crystal  space group  method  remark  enthalpy of mixing ΔH_mix with respect to pure Im-3m molybdenum and Im-3m tungsten [meV per atom]
W3Mo  Fm-3m, #225  PBE  doubtful: it includes the strain energy of another functional's geometry  -4.284